Calculated properties

crystal  symmetry  case  theory  result  experiment
NbS  P-6m2  Se substituting for S, 3.7% Se  GFN1-xTB (tight binding)  density of states within about 0.4 eV of the Fermi level 1.660 states/eV per atom  -
TaPt<sub>4</sub>  I4/m, tetragonal  (110) face, 13.3 Å film  HSE06 hybrid DFT  work function 4.9 eV  -
Al2O3  P63/mmc  (10-10) surface, 10.5 Å film  MACE-MPA-0 (machine-learned potential)  surface energy 1.4 J/m2  Al2O3 (phase not stated): mean surface energy 0.905 J/m² (polycrystal)
Mg<sub>2</sub>NbPd<sub>3</sub>  P4/mmm, tetragonal  -  r2SCAN meta-GGA  volume 16 Å³/atom  -
Ti4NiAg  P4/mmm  -  vdW-DF-cx  theoretical band gap 0.0 eV  -
NaFeSe<sub>2</sub>O<sub>8</sub>  C2/m, monoclinic  F<sub>O</sub> (site 3 of 3), 1 in 24  HLE16  net spin moment of the cell 14 μB; largest spin moment on one atom 3.945 μB  -
SrLaAgSe<sub>3</sub>  P2<sub>1</sub>/m, monoclinic  (100) face, 15.3 Å film  WC  electron affinity 3.6 eV  -
Rb<sub>2</sub>LiAlH<sub>6</sub>  Fm-3m, cubic  -  M11-L  theoretical widest gap near the Fermi level 3.179 eV; theoretical gap between filled and empty levels 3.179 eV  -
Ag<sub>2</sub>In<sub>4</sub>BiSbTe<sub>4</sub>  C222, orthorhombic  -  DFT-LDA  bulk modulus 46 GPa  -
MnCo4Ni8  C2/m  (100) surface, 7.8 Å film  MEAM (force field)  surface energy 2.1 J/m2  -
Nb3FeNi  Fmmm  -  r2SCAN meta-GGA  theoretical band gap 0.0 eV  -
Li<sub>2</sub>PdBr<sub>6</sub>  P-31m, trigonal  ultrathin sheet, 1 layer  HSE06+D3  cleavage energy 0.1 J/m2  -
CoAlGe  P4/nmm, tetragonal  Pb<sub>Ge</sub>, 1 in 8  r2SCAN+rVV10  substitution energy 1.5 eV  -
AuAl  Pnma, orthorhombic  -  LDA (VWN)  density of states within about 0.4 eV of the Fermi level 0.240 states/eV per atom  -
Sc<sub>3</sub>AuO<sub>6</sub>  P-1, triclinic  (100) face, 12.7 Å film  DFT (PBEsol)  surface energy 1.4 J/m2  -
HgGa<sub>4</sub>P<sub>4</sub>Se  Cm, monoclinic  As<sub>P</sub> (site 1 of 4), 1 in 12  HSE06 hybrid DFT  theoretical widest gap near the Fermi level 1.586 eV; theoretical gap between filled and empty levels 1.586 eV  -